Computed values

formula	space group	functional	density of states within about 0.4 eV of the Fermi energy [states/eV per atom]
AuHg3S2	Pmma	PBE+D3(BJ)	0.354
Zr5CuSn3	P63/mcm	DFT-PBE	0.784